Calculated properties

[LAK on r2SCAN geometries] amorphous InGaZnO₄ generated with a cooling rate of 3 K/ps, O atom (bonded to 3 In and 1 Zn at 2.01 to 2.18 Å), defect-free, quenched sample 1 (remark: such values missed their lab check; a learned potential made the glass): NQCC C_Q for ¹⁷O = -2.20 MHz
[RPBE + transition-state theory with a kT/h prefactor] O-vacancy defect near the interface between Si₄O₅N₂ and Si(001), 4.7 Å into the amorphous Si4O5N2 from interface 1, total charge 0, reaction: among the atoms of Si-Si + H2O, a step that breaks O-H and forms Si-H (remark: one path at one site in one model; a more direct path may be much lower; may include a change elsewhere in the stack; not checked against measurements): log10 of the ZPE-corrected forward rate constant in s⁻¹ at 125 °C = 9.4, log10 of the ZPE-corrected forward rate constant in s⁻¹ at 400 °C = 11.1, decadic logarithm of the ZPVE-corrected rate constant of the reverse reaction in s⁻¹ at 125 °C = -26.5, decadic logarithm of the ZPVE-corrected rate constant of the reverse reaction in s⁻¹ at 400 °C = -10.2
[G0W0@r2SCAN + r2SCAN relaxation energies] ordered Ge₀.₂₅Si₀.₇₅ (P4̄m2), Pt_Si, an ordered alloy, on the 1c site with 4 Si neighbours at a mean 2.36 Å (remark: spin-orbit coupling matters here, and is left out; less sure for a partly filled d or f shell; a charge may not be stable; not converged with the cell's size; not checked against measurements): (2+/+) double donor level above the valence band = -0.02 eV
[r2SCAN ΔSCF on r2SCAN+rVV10 geometries] dehydrated amorphous SiO₂ surface exposing strained silicon atoms and bearing 1.4 free OH groups per square nanometer, N atom (in C2H6N; bonded to 2 C, and to Si of the surface) of reacted ZrCp(NMe2)3 (split into C9H17N2Zr (on O) and C2H6N (on Si)), coverage 0.69 per nm² (remark: not checked against measurements; one small patch, and a learned potential made the glass; the surface is metastable, as it has a lower form; other products may be lower): N 1s core-level shift relative to N bonded to 2 C and Zr in gas-phase ZrCp(NMe2)3 = 1.27 eV, initial-state part of the N 1s shift (relative to N bonded to 2 C and Zr in gaseous ZrCp(NMe2)3) = 1.23 eV, final-state (screening) part of the N 1s shift (relative to N bonded to 2 C and Zr in gaseous ZrCp(NMe2)3) = 0.04 eV
[hybrid DFT (HSE06)] InPtLa (P6̄2m), r2SCAN structure: Sharvin conductance per unit area through the (0001) plane = 0.521 ×10¹⁵ S/m², Sharvin conductance per unit area through the (101̄0) plane = 0.325 ×10¹⁵ S/m², Sharvin conductance per unit area through the (112̄0) plane = 0.322 ×10¹⁵ S/m², Sharvin conductance per unit area through the (101̄1) plane = 0.488 ×10¹⁵ S/m²
[CCSD(T)//ωB97X-D3(BJ)] cleavage of the Mo(CO)–C₂H₄ bond in gas-phase Mo(C₂H₄)(CO) (remark: not checked against measurements; a ground state's spin is unsure): bond dissociation energy at 0 K = 1.54 eV
[r2SCAN+rVV10] bare Ru(0001) slab, reaction HfCl4 → HfCl3* + Cl* at a full inhibitor layer of butylphosphonic acid (bound by BuPO3H2 → PC4H10O3* + ½ H2; 5.7 per nm²), 1.57 nm² cell (remark: not checked against measurements; includes a rearrangement of the surface; the inhibitors move aside, over an unknown barrier; the reference layer relaxed to a lower form): ΔEr for forming the adsorbed products from the non-interacting reactants = -0.21 eV
[scalar-relativistic ωB97M-V] isolated system of one neutral boron atom and one neutral iridium atom, lowest electronic state found, head-on collision, by centre-of-mass energy (remark: not checked against measurements; lacks spin-orbit coupling, which matters here): minimum internuclear distance at a collision energy of 1 eV = 1.320 angstrom, minimum internuclear distance at a collision energy of 3 eV = 1.278 angstrom, minimum internuclear distance at a collision energy of 10 eV = 1.177 angstrom, minimum internuclear distance at a collision energy of 30 eV = 1.027 angstrom, minimum internuclear distance at a collision energy of 100 eV = 0.822 angstrom, minimum internuclear distance at a collision energy of 300 eV = 0.619 angstrom